Simulation summary

At the r2SCAN level, vacancy-ordered double perovskite Cs2SnCl6 (+1.2% isotropic strain within the (001) plane) shows an E(ε) − E(0) of 0.508 meV atom⁻¹ and a mean in-plane normal stress in the tension-positive convention of 0.207 GPa.
According to PET-OMat-S (machine-learned potential), Si5C4Ge (space group No. 44) (-1.5% isotropic strain within the (001) plane) has an E(ε) − E(0) of 5.350 meV atom⁻¹ and a mean in-plane normal stress in the tension-positive convention of -4.889 GPa.